Computed values

We ran PBEsol on Ir2Bi2SeS in P21 (remark: doubtful) and found that its direction-averaged optical dielectric constant is 24.05 and its n$_∞$ (orientational average) is 4.904.
We ran HLE16 on In$_2$AlGaSe$_4$ in P1, No. 1 and found that its direction-averaged optical dielectric constant is 8.173 and its n$_∞$ (orientational average) is 2.859.
When MgCdSi$_2$Sb$_3$P in P1, No. 1 is calculated with r2SCAN (remark: doubtful), the direction-averaged optical dielectric constant is 11.92 and the n$_∞$ (orientational average) is 3.453.
When Na$_2$PdPtP$_2$S$_8$ in Fmmm, No. 69 is calculated with PBEsol (remark: doubtful), the direction-averaged optical dielectric constant is 5.780 and the n$_∞$ (orientational average) is 2.404.
When Ca$_2$SF$_2$ in P-3m1, No. 164 is calculated with r2SCAN, the direction-averaged optical dielectric constant is 3.173, the n$_∞$ (orientational average) is 1.781 and the birefringence n$_∥$ − n$_⊥$ relative to the optic axis is -0.081.
We ran PBEsol on Li$_2$ZrGeN$_2$O$_2$ in Pmm2, No. 25 (remark: doubtful) and found that its direction-averaged optical dielectric constant is 6.625 and its n$_∞$ (orientational average) is 2.574.
We ran r2SCAN+D3(BJ)-ATM on BaSrLa$_4$Zn$_2$O$_{10}$ in I422, No. 97 and found that its direction-averaged optical dielectric constant is 4.405, its n$_∞$ (orientational average) is 2.099 and its birefringence n$_∥$ − n$_⊥$ relative to the optic axis is -0.038.
We ran PBEsol on yttrium sesquisulfide in C2/m, No. 12 and found that its direction-averaged optical dielectric constant is 6.359 and its n$_∞$ (orientational average) is 2.522. In experiments on Y2S3 (P21/m), the refractive index is 2.61 (at 589 nm, only one index listed).
We ran PBEsol on AlSiP in Cm, No. 8 (remark: doubtful) and found that its direction-averaged optical dielectric constant is 10.35 and its n$_∞$ (orientational average) is 3.217.
When MgZn$_5$S$_2$Se$_4$ in Cm, No. 8 is calculated with r2SCAN, the direction-averaged optical dielectric constant is 5.654 and the n$_∞$ (orientational average) is 2.378.
We ran PBEsol on ordered Mg$_{0.25}$Zn$_{0.75}$Se in Pm, No. 6 (on the lattice of MgZn3S4) and found that its direction-averaged optical dielectric constant is 6.506 and its n$_∞$ (orientational average) is 2.551.
When Y2Si2CN6 in Immm is calculated with SG4 (remark: doubtful), the direction-averaged optical dielectric constant is 5.553 and the n$_∞$ (orientational average) is 2.356.